Computed values

| crystal | symmetry | system | method | surface energy σ [J/m^2] |
|---|---|---|---|---|
| LiLa2FeO6 | R-3 | (10-14) surface | r²SCAN | 1.13 |
| Ti₂ZrO₆(11̄3) | #1 | - | r2SCAN+U | 1.20 |
| Pd₂ScB(112̄4) | #180 | - | r²SCAN | 1.92 |
| MoW₇(011̄2) | #166 | - | r²SCAN | 3.46 |
| ZnFe₆(011̄8) | #166 | - | r²SCAN | 2.33 |
| Al₂Cu₂Te₃Se(110) | #5 | - | r2SCAN+rVV10 | 0.55 |
| Ba2PbO3 | P-1 | (100) surface | r²SCAN | 0.25 |
| LiCr₃O₁₃P₃(101̄) | #11 | - | r²SCAN | 0.81 |
| As₄S₃(012) | #62 | - | r2SCAN+rVV10 | 0.18 |
| ZnMg₂S₃(010) | #9 | - | r²SCAN | 0.60 |
| Zn₄CdSe₅(101) | #119 | - | r2SCAN+rVV10 | 0.61 |
| Ni₄Mn(311) | #65 | - | r²SCAN | 2.36 |